Cu3Al (Pmmn), interstitial C next to a vacancy of Al, with the a axis shorter than b by RPBE (remark: not checked against measurements; a lower pair with a displaced host atom isn't counted; only metastable, as the same atoms are lower as a pair) -> defect formation energy relative to the lowest-energy C site at the Cu-rich limit where a native defect becomes spontaneous 1.16 eV, defect formation energy relative to the lowest-energy C site at the Al-rich limit where a native defect becomes spontaneous 1.64 eV, defect formation energy relative to the lowest-energy C site, with chemical potentials halfway between their extremes 1.40 eV